DFT results

Formula  Space group  Method  Remark  Formation energy [eV per atom]
V<sub>4</sub>Ni<sub>2</sub>P<sub>3</sub>  Amm2, orthorhombic  DFT-HSE06  doubtful: it includes the strain energy of another functional's geometry  -0.89